low-cristobalite SiO2(101) (single-silanol coverage: 4.9 nm⁻²), band of the O-H stretch of OH bonded to Hf (the highest in wavenumber of 3 such; one mode per cell) at the reacting site before the step Hf-O-H* + Ti(OMe)4 → Hf-O-Ti(OMe)3* + MeOH (earlier: HfCl4 binds at O-H and loses Cl as HCl, then H2O replaces the grafted group's Cl with OH, releasing HCl (three times)), 1.6 nm² cell / PBEsol (remark: not checked against measurements) / infrared intensity (per cell, field normal to the surface): 110 km/mol
Ge(100)-(2×1)-H phase with all dimers doubly occupied as H–Ge–Ge–H, band of the rock of CH3 bonded to C (mixed with the rock of CH3 bonded to N; C-C stretch of CH3 bonded to C; the highest in wavenumber of 3 such; 2 modes per cell) at the reacting site after the step Ge-H* + Hf(NEtMe)4 → Ge-Hf(NEtMe)3* + HNEtMe, 1.3 nm² cell / rev-vdW-DF2 (remark: not checked against measurements; the product may have lower forms) / infrared intensity (per cell, field normal to the surface): 0.1 km/mol
fluorinated wurtzite ZnO(10-10), with 11.9 F per nm², band of the symmetric Zn-F stretch of F bonded to two Zn (4 modes per cell), 1.3 nm² cell / PBEsol (remark: not checked against measurements; rough, from few k-points) / infrared intensity (per cell, summed over both in-plane directions): 96 km/mol
hydroxylated monoclinic HfO2(-111) with terminal and bridging OH densities of 2.3 and 2.3 nm⁻² respectively, band of the C-C stretch of CH bonded to two C and Ru (the lower in wavenumber of 2 such; one mode per cell) at the reacting site after the step O-H* + RuCp2 → O-Ru(C5H5)* + CpH, 1.3 nm² cell / PBEsol (remark: not checked against measurements; the product may have lower forms) / infrared intensity (per cell, field normal to the surface): 7.5 km/mol